| Crystal | Symmetry | Method | Result |
|---|---|---|---|
| KAg₃Cd(CN)₆ | P312, #149 | r2SCAN meta-GGA | mean Bader charge (K) 0.89 e; mean Bader charge (Ag) 0.47 e; mean Bader charge (Cd) 1.42 e; mean Bader charge (C) 0.85 e; mean Bader charge (N) -1.47 e |
| Ba₂CaAlGe₂ | Ibam, #72 | r2SCAN meta-GGA | mean Bader charge (Ba) 1.02 e; mean Bader charge (Ca) 1.26 e; mean Bader charge (Al) 1.18 e; mean Bader charge (Ge) -2.24 e |
| Y₇FeBr₁₂ | P-1, #2 | r2SCAN+rVV10 | mean Bader charge (Y) 1.71 e; mean Bader charge (Fe) -2.86 e; mean Bader charge (Br) -0.76 e |
| Ba₆Ni₇F₂₆ | Immm, #71 | r2SCAN+U | mean Bader charge (Ba) 1.74 e; mean Bader charge (Ni) 1.48 e; mean Bader charge (F) -0.80 e |
| BiP₂O₇ | P2₁, #4 | r2SCAN meta-GGA | mean Bader charge (Bi) 2.40 e; mean Bader charge (P) 3.87 e; mean Bader charge (O) -1.45 e |
| Cs₂LiSnBr₅ | Cmc2₁, #36 | r2SCAN+rVV10 | mean Bader charge (Cs) 0.84 e; mean Bader charge (Li) 0.90 e; mean Bader charge (Sn) 1.18 e; mean Bader charge (Br) -0.75 e |
| ScMg₆Zr | P4/mmm, #123 | r2SCAN meta-GGA | mean Bader charge (Sc) 0.86 e; mean Bader charge (Mg) 0.40 e; mean Bader charge (Zr) -3.25 e |
| PdCrO4 | C2/c | r2SCAN meta-GGA | mean Bader charge (Pd) 1.14 e; mean Bader charge (Cr) 2.18 e; mean Bader charge (O) -0.83 e |
| CsRb₂Ca₂Br₇ | I4/mmm, #139 | r2SCAN+rVV10 | mean Bader charge (Cs) 0.87 e; mean Bader charge (Rb) 0.88 e; mean Bader charge (Ca) 1.54 e; mean Bader charge (Br) -0.82 e |
| Mg₂CoGe | P6₃/mmc, #194 | r2SCAN meta-GGA | mean Bader charge (Mg) 1.50 e; mean Bader charge (Co) -1.90 e; mean Bader charge (Ge) -1.09 e |
| FrMn₂P₆O₁₈ | C2/m, #12 | r2SCAN+U | mean Bader charge (Fr) 0.95 e; mean Bader charge (Mn) 1.82 e; mean Bader charge (P) 3.89 e; mean Bader charge (O) -1.55 e |
| NiAu₅Zn₆ | Immm, #71 | r2SCAN meta-GGA | mean Bader charge (Ni) -0.20 e; mean Bader charge (Au) -0.62 e; mean Bader charge (Zn) 0.55 e |
| HgZn₂In₂I₆ | P-1, #2 | r2SCAN+rVV10 | mean Bader charge (Hg) -0.05 e; mean Bader charge (Zn) 0.79 e; mean Bader charge (In) 0.67 e; mean Bader charge (I) -0.48 e |
| Rh₃Zn₃Sb | R-3m, #166 | r2SCAN meta-GGA | mean Bader charge (Rh) -0.61 e; mean Bader charge (Zn) 0.47 e; mean Bader charge (Sb) 0.41 e |
| Hf₂Fe₉Al₈ | R-3m, #166 | r2SCAN meta-GGA | mean Bader charge (Hf) 1.45 e; mean Bader charge (Fe) -1.38 e; mean Bader charge (Al) 1.19 e |
| Ca₂InSn₂ | P4/mbm, #127 | r2SCAN meta-GGA | mean Bader charge (Ca) 1.36 e; mean Bader charge (In) -0.41 e; mean Bader charge (Sn) -1.15 e |
| Er₂ReB₆ | Pbam, #55 | r2SCAN meta-GGA | mean Bader charge (Er) 1.64 e; mean Bader charge (Re) 0.24 e; mean Bader charge (B) -0.59 e |
| CsLiInBr₃ | P2₁/m, #11 | r2SCAN+rVV10 | mean Bader charge (Cs) 0.84 e; mean Bader charge (Li) 0.90 e; mean Bader charge (In) 0.70 e; mean Bader charge (Br) -0.81 e |
| CrNbS₅ | P2₁/m, #11 | r2SCAN+rVV10 | mean Bader charge (Cr) 1.40 e; mean Bader charge (Nb) 1.89 e; mean Bader charge (S) -0.66 e |
| K2CaCr2O8·2H2O | P-1 | r2SCAN meta-GGA | mean Bader charge (K) 0.89 e; mean Bader charge (Ca) 1.66 e; mean Bader charge (Cr) 2.19 e; mean Bader charge (O) -1.04 e; mean Bader charge (H) 0.64 e |
| Bi5Nb3O15 | Pnc2 | r2SCAN+rVV10 | mean Bader charge (Bi) 1.97 e; mean Bader charge (Nb) 2.84 e; mean Bader charge (O) -1.22 e |
| ScZrFe₂ | Fm-3m, #225 | r2SCAN meta-GGA | mean Bader charge (Sc) 1.40 e; mean Bader charge (Zr) 1.07 e; mean Bader charge (Fe) -1.24 e |
| Ca₂MgGeN | P4/mmm, #123 | r2SCAN meta-GGA | mean Bader charge (Ca) 1.37 e; mean Bader charge (Mg) 1.58 e; mean Bader charge (Ge) -2.08 e; mean Bader charge (N) -2.25 e |
| C11H16Cl2CuN4 | P-1 | r2SCAN+rVV10 | mean Bader charge (N) -0.83 e; mean Bader charge (H) 0.11 e; mean Bader charge (Cu) 1.06 e; mean Bader charge (C) 0.17 e; mean Bader charge (Cl) -0.65 e |
| Ag₂Zn | I4/mmm, #139 | r2SCAN meta-GGA | mean Bader charge (Ag) -0.14 e; mean Bader charge (Zn) 0.28 e |
| C₆H₄Cl₃N | P2₁, #4 | r2SCAN+rVV10 | mean Bader charge (C) 0.15 e; mean Bader charge (H) 0.27 e; mean Bader charge (N) -1.23 e; mean Bader charge (Cl) -0.24 e |
| Mg₂CoIn | Cmcm, #63 | r2SCAN meta-GGA | mean Bader charge (Mg) 1.44 e; mean Bader charge (Co) -1.97 e; mean Bader charge (In) -0.90 e |
| calcium chromate | Cmcm, #63 | r2SCAN meta-GGA | mean Bader charge (Ca) 1.67 e; mean Bader charge (Cr) 2.21 e; mean Bader charge (O) -0.97 e |
| AuSb₅ | C2/m, #12 | r2SCAN+rVV10 | mean Bader charge (Au) -0.54 e; mean Bader charge (Sb) 0.11 e |
| NbCo₅Al₄ | P4/mmm, #123 | r2SCAN meta-GGA | mean Bader charge (Nb) 0.87 e; mean Bader charge (Co) -1.75 e; mean Bader charge (Al) 1.98 e |
| YCu6O8Br | Fm-3m | r2SCAN meta-GGA | mean Bader charge (Y) 2.27 e; mean Bader charge (Cu) 1.20 e; mean Bader charge (Br) -0.70 e; mean Bader charge (O) -1.10 e |
| Sr3MoO6 | C2/m | r2SCAN meta-GGA | mean Bader charge (Sr) 1.62 e; mean Bader charge (Mo) 2.90 e; mean Bader charge (O) -1.29 e |